Calculated properties

Formula & Symmetry & Method & Energy of formation [eV per atom] & experiment \\
\hline
SrTh$_2$(CN$_2$)$_2$N$_2$ & R-3m & DFT (r2SCAN) & -1.29 & - \\
Y6WO12 & R-3 & DFT (r2SCAN) & -3.63 & formation enthalpy = -6694 kJ/mol \\
GaCrV2O6 & R3 & hybrid DFT (HSE06) & -2.45 & - \\
La$_3$Y$_2$Ge$_3$ & P6$_3$/mcm & DFT (r2SCAN) & -0.84 & - \\
NaCaPbBiMn6O16 & Pm & r²SCAN+U+rVV10 & -1.94 & - \\
ErRh₃Si₂ & #74 & DFT (r2SCAN) & -1.14 & - \\
Cu$_7$InAl$_6$O$_{14}$ & R-3 & DFT (r2SCAN) & -2.12 & - \\
Cu$_3$VO$_4$ & I-42m & r²SCAN+rVV10 & -1.38 & - \\
SiB$_6$ & R-3m & DFT (r2SCAN) & 0.05 & SiB6 (phase not stated): formation enthalpy = -122 kJ/mol \\
YSc$_2$O$_4$ & Cmcm & DFT (r2SCAN) & -3.64 & - \\
NaRuO$_4$ & I4$_1$/a & DFT (r2SCAN) & -1.17 & - \\
LaBiAl$_2$O$_6$ & Imm2 & hybrid DFT (HSE06) & -2.75 & - \\
Na$_6$Ti$_{14}$N$_{21}$ & P-3 & DFT (r2SCAN) & -1.47 & - \\
FeNiP & P4/nmm & DFT (r2SCAN) & -0.41 & - \\
Hf$_{26}$Nb$_2$Mo$_4$C$_{19}$N$_{13}$ & P4/mmm & DFT (r2SCAN) & -1.31 & - \\
KGaTi$_3$O$_8$ & P2/m & DFT (r2SCAN) & -2.96 & - \\